Task: estimate the r2SCANh result for Sc3AlO6 (space group R3).
Answer: net magnetic moment μ 0.00 μ_B/atom

Task: estimate the r2SCAN result for YCu3(OH)6Cl3 (space group P-3m1).
Answer: net magnetic moment μ 0.00 μ_B/atom

Task: estimate the r2SCAN result for Tl2PdSnSe4 (space group I4/mcm).
Answer: net magnetic moment μ 0.00 μ_B/atom

Task: estimate the r2SCAN+rVV10 result for BaH2BO3(OH) (space group P21).
Answer: net magnetic moment μ 0.00 μ_B/atom